When Cl on C's site at the threading edge (a-type) dislocation in SiC in P63mc (4H polytype, Burgers vector 1/3⟨11-20⟩, line along [0001], glide plane (1-100), lowest core structure found, one defect per 10.1 Å of line) is calculated with DFT-r2SCAN, the dNN(Cl), bulk, q = +3 is 2.29 Å and the Löwdin partial charge of Cl in the bulk for the +3 charge state is 0.14 e.